DFT results

Formula	System	Method	Remark	log10(k∞/cm³ molecule⁻¹ s⁻¹) at 100 °C	log10(k∞/cm³ molecule⁻¹ s⁻¹) at 200 °C	log10(k∞/cm³ molecule⁻¹ s⁻¹) at 300 °C	log10(k∞/cm³ molecule⁻¹ s⁻¹) at 400 °C
gas-phase reaction HfCpCl3 + HOSiH2OSiH2OH → Hf(OSiH2OSiH2OH)Cl3 + CpH	path: direct proton transfer from the second OH; second reactant: a molecular model of a pair of neighbouring silanols; surface modeled: silica	transition-state theory with Eckart tunneling on PBE0-D3(BJ)//ωB97X-D3(BJ)	not checked against measurements	-20.9	-20.3	-19.9	-19.5
the gas-phase abstraction Al(CH3CH(CH3)O)(CH3)2 + CH3 → Al(CH3CH(CH3)O)(CH2)(CH3) + CH4	-	transition-state theory with Eckart tunneling on PW6B95-D3(BJ)//ωB97X-D3(BJ)	-	-18.2	-17.4	-16.7	-16.3
exchange reaction Si(OCH3)4(g) + Si2H6(g) → SiH(OCH3)3(g) + CH3OSiH2SiH3(g)	-	transition-state theory with Eckart tunneling on ωB97M-V//ωB97X-D3(BJ)	not checked against measurements	-31.1	-27.8	-25.5	-23.9
reaction of BCl3 with SiHCl3 to form BCl2SiCl3 and HCl in the gas phase	-	transition-state theory with Eckart tunneling on PBE0-D3(BJ)//ωB97X-D3(BJ)	not checked against measurements	-37.7	-32.8	-29.6	-27.3
gas-phase formation of Rh(HCOO)(CO)2 and HCl from RhCl(CO)2 and HCOOH by protonolysis	-	transition-state theory with Eckart tunneling on ωB97M-V//ωB97X-D3(BJ)	this method missed its lab check on rates; overstated, as the saddle lies below the reactants	-11.0	-11.9	-12.4	-12.8
the gas-phase reaction Ti(N(CH3)2)4 + C6H5OH → Ti(OC6H5)(N(CH3)2)3 + HN(CH3)2	second reactant: a molecular model of a phenolic hydroxyl; surface modeled: an oxidised carbon mask, or a resist	transition-state theory with Eckart tunneling on PBE0-D3(BJ)//ωB97X-D3(BJ)	not checked against measurements; overstated, as the saddle lies below the reactants	-13.3	-14.0	-14.3	-14.6
the gas-phase oxidative addition Cu(hfac) + Si2H6 → Cu(SiH3)2(hfac)	hfac: hexafluoroacetylacetonate	transition-state theory with Eckart tunneling on PW6B95-D3(BJ)//ωB97X-D3(BJ)	the same calculation in ωB97M-V missed its lab check on rates; in ωB97M-V at 300 °C it's limited by collisions, so only an upper bound; overstated, as the saddle lies below the reactants; may be far slower at low pressure	-9.5	-9.5	-9.4	-9.4
the gas-phase protolysis WH2Cp2 + HI → WHCp2I + H2	-	transition-state theory with Eckart tunneling on PW6B95-D3(BJ)//ωB97X-D3(BJ)	the same calculation in ωB97M-V missed its lab check on rates	-23.5	-21.2	-19.8	-18.7
gas-phase reaction Si(CH3)3(OCH3) + cyclo[OSiH2OSiH2OSiH2OSiH2] → Si(CH3)3(OSiH2OSiH2OSiH2OSiH2OCH3)	second reactant: a molecular model of a siloxane ring of four Si; surface modeled: silica	transition-state theory with Eckart tunneling on r2SCAN-D4//ωB97X-D3(BJ)	not checked against measurements	-32.4	-29.2	-27.1	-25.5
the gas-phase reaction MoOF4 + SiF(OSiH3)3 → Mo(OSi(OSiH3)3)F5	second reactant: a molecular model of a fluoride; surface modeled: silica	transition-state theory with Eckart tunneling on PBE0-D3(BJ)//ωB97X-D3(BJ) (ωB97X-V for some structures)	not checked against measurements	-33.0	-29.4	-27.0	-25.3
vapor-phase SiF2 insertion into a bond of PtCl2(CO)2 producing Pt(SiClF2)Cl(CO)2	-	transition-state theory with Eckart tunneling on r2SCAN-D4//ωB97X-D3(BJ)	the same calculation in ωB97M-V missed its lab check on rates; a lower saddle may exist; overstated, as the saddle lies below the reactants; may be far slower at low pressure	-11.0	-11.8	-12.2	-12.5
gas-phase silylation Cu(iPr-amd) + Si2H6 → Cu(SiH3) + SiH3N(C(CH3)(NCH(CH3)2))(CH(CH3)2)	iPr-amd: N,N'-diisopropylacetamidinate	transition-state theory with Eckart tunneling on r2SCAN-D4//ωB97X-D3(BJ)	not checked against measurements; overstated, as the saddle lies below the reactants	-9.5	-9.4	-9.5	-10.0
the gas-phase reaction WF6 + SiH3OSiOSiH3 → W(SiF(OSiH3)2)F5	second reactant: a molecular model of a twofold Si, which is a silylene; surface modeled: silica	transition-state theory with Eckart tunneling on PBE0-D3(BJ)//ωB97X-D3(BJ)	not checked against measurements	-15.1	-15.1	-15.1	-15.1
the gas-phase reaction HF + Si(CH3)(OSiH3)3 → CH4 + SiF(OSiH3)3	second reactant: a molecular model of a methyl; surface modeled: a low-k organosilicate	transition-state theory with Eckart tunneling on PW6B95-D3(BJ)//ωB97X-D3(BJ)	not checked against measurements	-33.4	-29.2	-26.4	-24.4
vapor-phase abstraction reaction of ScCl3 with hydrogen atoms producing ScCl2 and HCl	-	transition-state theory with Eckart tunneling on PW6B95-D3(BJ)//ωB97X-D3(BJ)	not checked against measurements; in ωB97M-V at 300 °C it's limited by the products' separation, so only an upper bound; overstated, as the saddle lies below the reactants	-17.3	-15.3	-14.0	-13.1
gas-phase silylation Ir(EtCp)(chd) + SiH4 → Ir(SiH3)(chd) + EtCpH	EtCpH: 1-ethylcyclopentadiene, chd: 1,3-cyclohexadiene	transition-state theory with Eckart tunneling on PW6B95-D3(BJ)//ωB97X-D3(BJ)	not checked against measurements; in ωB97M-V at 300 °C it's limited by the products' separation, so only an upper bound; part of the path wasn't followed, so the barrier may be higher	-35.7	-29.4	-25.4	-22.7
gas-phase oxidative addition Rh(hfac)(CO)2 + H2 → RhH2(hfac)(CO)2	hfac: hexafluoroacetylacetonate	transition-state theory with Eckart tunneling on PBE0-D3(BJ)//ωB97X-D3(BJ)	the same calculation in ωB97M-V missed its lab check on rates; may be far slower at low pressure	-24.1	-21.4	-19.6	-18.4
gas-phase formation of NbClF4 and HF from NbF5 and HCl by protonolysis	-	transition-state theory with Eckart tunneling on PBE0-D3(BJ)//ωB97X-D3(BJ)	the same calculation in ωB97M-V missed its lab check on rates	-16.7	-15.9	-15.3	-14.9
bimolecular gas-phase abstraction step SiH3 + WO2Cl2 → SiH3Cl + WO2Cl	-	transition-state theory with Eckart tunneling on r2SCAN-D4//ωB97X-D3(BJ)	not checked against measurements; overstated, as the saddle lies below the reactants; strong spin-orbit coupling is left out	-12.9	-13.1	-13.1	-13.1
bimolecular gas-phase abstraction step CH3 + MoF6 → CH3F + MoF5	-	transition-state theory with Eckart tunneling on ωB97M-V//ωB97X-D3(BJ)	not checked against measurements	-14.5	-13.9	-13.4	-13.1
bimolecular gas-phase abstraction step CH3 + Al(C2H5)3 → CH4 + Al(C2H4)(C2H5)2	-	transition-state theory with Eckart tunneling on r2SCAN-D4//ωB97X-D3(BJ)	-	-16.5	-15.9	-15.4	-15.0
the gas-phase insertion VOCl3 + SiH2 → VO(SiH2Cl)Cl2	-	transition-state theory with Eckart tunneling on ωB97M-V//ωB97X-D3(BJ)	this method missed its lab check on rates; overstated, as the saddle lies below the reactants; may be far slower at low pressure	-10.4	-11.0	-11.3	-11.6
the gas-phase abstraction Ga(CH3)3 + OH → Ga(CH2)(CH3)2 + H2O	-	transition-state theory with Eckart tunneling on r2SCAN-D4//ωB97X-D3(BJ)	in ωB97M-V at 300 °C it's limited by collisions, so only an upper bound; overstated, as the saddle lies below the reactants	-9.2	-9.2	-9.1	-9.1
bimolecular gas-phase abstraction step CH3 + Al(C2H5)3 → CH4 + Al(CH3CH)(C2H5)2	-	transition-state theory with Eckart tunneling on r2SCAN-D4//ωB97X-D3(BJ)	-	-14.9	-14.4	-14.1	-13.8
gas-phase formation of HfCl3I and HCl from HfCl4 and HI by protonolysis	-	transition-state theory with Eckart tunneling on PW6B95-D3(BJ)//ωB97X-D3(BJ)	the same calculation in ωB97M-V missed its lab check on rates	-17.8	-16.7	-15.9	-15.4
the gas-phase reaction SiCl3(CH2CH2CH3) + Si(NH2)4 → SiCl2(NH2)(CH2CH2CH3) + SiCl(NH2)3	second reactant: a molecular model of an amino group; surface modeled: silicon nitride	transition-state theory with Eckart tunneling on PW6B95-D3(BJ)//ωB97X-D3(BJ)	not checked against measurements; part of the path wasn't followed, so the barrier may be higher; another path may be far faster	-24.8	-23.0	-21.7	-20.8
gas-phase ligand exchange Ru(EtCp)(dmpd) + AlH3 → RuH(dmpd) + AlH2(EtCp)	dmpd: 2,4-dimethylpentadienyl	transition-state theory with Eckart tunneling on PBE0-D3(BJ)//ωB97X-D3(BJ)	not checked against measurements; in ωB97M-V at 300 °C it's limited by the products' separation, so only an upper bound; one step's saddle wasn't found in DFT	-35.3	-29.1	-25.1	-22.3
exchange reaction MoOF4(g) + SiH2Cl2(g) → MoH(O)F3(g) + SiHCl2F(g)	-	transition-state theory with Eckart tunneling on PW6B95-D3(BJ)//ωB97X-D3(BJ)	not checked against measurements	-24.5	-22.4	-21.1	-20.1
gas-phase abstraction CuCl + H → Cu + HCl	-	transition-state theory with Eckart tunneling on PW6B95-D3(BJ)//ωB97X-D3(BJ)	not checked against measurements; in ωB97M-V at 300 °C it's limited by collisions, so only an upper bound; overstated, as the saddle lies below the reactants	-8.7	-8.6	-8.6	-8.5
the gas-phase reaction Al(CH3CH(CH3)O)(CH3)2 + SiH(OSiH3)3 → Al(Si(OSiH3)3)(CH3CH(CH3)O)(CH3) + CH4	second reactant: a molecular model of a hydride; surface modeled: silica	transition-state theory with Eckart tunneling on ωB97M-V//ωB97X-D3(BJ)	not checked against measurements; another of the model's groups binds in the highest saddle, which may lie too low	-36.4	-32.3	-29.6	-27.6
the gas-phase ligand exchange Mo((CH3)3CN)2(N(CH3)2)2 + Si2H6 → MoH((CH3)3CN)2(N(CH3)2) + CH3N(CH3)SiH2SiH3	-	transition-state theory with Eckart tunneling on PBE0-D3(BJ)//ωB97X-D3(BJ)	not checked against measurements	-22.0	-20.9	-20.1	-19.5
exchange reaction Si(CH3)4(g) + AlCl3(g) → SiCl(CH3)3(g) + Al(CH3)Cl2(g)	-	transition-state theory with Eckart tunneling on CCSD(T)//ωB97X-D3(BJ)	not checked against measurements	-31.4	-27.8	-25.5	-23.8